According to transition-state theory on ωB97M-V//r²SCAN+rVV10, the reaction O-H* + Ru(tmm)(CO)3 → O-Ru(CO)3(tmm·H)* (Ru(tmm)(CO)3 = tricarbonyl(trimethylenemethane)ruthenium) at a full inhibitor layer of butyltrihydroxysilane (bound by Si(nBu)(OH)3 + H* → SiC4H11O2* + H2O; 2.8 per nm²), less one molecule per cell, on amorphous SiO2 film surface with an areal OH density of 4.1/nm² (1.45 nm² periodic slab, gas held at 10 Pa) (remark: not checked against measurements; one patch of a glass that a learned potential made; the slab has a lower form; with estimated vibrations) has an activation energy for reaction out of the adsorbed state from the Arrhenius equation at 250 °C of 0.87 eV, a log k (base 10, k in s⁻¹) for the surface reaction from the adsorbed state at 250 °C of 3.5, a log10 kr (reverse reaction, kr in s⁻¹) at 250 °C of 3.2 and a log10 of the site-normalized forward reaction rate in s⁻¹ at 250 °C, treating the reaction as irreversible of -4.1.